Computed values

compound & case & theory & remark & length of the shortest cobalt–cobalt bond [Å] & upper end of the Co–Co bond-length range [Å] & Co(surface)-C(adsorbate) bond distance [Å] \\
\hline
adsorbate-free Co (0001) facet & surface Co atom (bonded to 9 Co, and to 2 C of the adsorbate; 0.1 Å above the adsorbate-free surface's top heavy atom; one of 2 alike) beside reacted thiophene (rearranged), adsorbed at an areal density of 1.19/nm² & r2SCAN+rVV10 & other products may be lower & 2.41 & 2.61 & 2.06 \\